DFT results

Q: What does PET-OMat-S+D3(BJ) (machine-learned potential) give for Ag3BiSe3 in R3c, rhombohedral?
A: The V/N is 23.1 Å^3/atom.

Q: What does r²SCAN+rVV10 give for Ta8Nb2Ge5 in C2/m, monoclinic?
A: The V/N is 18.0 Å^3/atom.

Q: What does GGA-PBE give for wurtzite aluminum monophosphide in P6_3mc, hexagonal (+1% biaxial strain in the (0001) plane)?
A: The V/N is 21.5 Å^3/atom.

Q: What does SevenNet-l3i5 (machine-learned potential) give for Cd3Zn5S8 in P3m1 (+3% uniaxial strain along [1-100])?
A: The V/N is 22.6 Å^3/atom.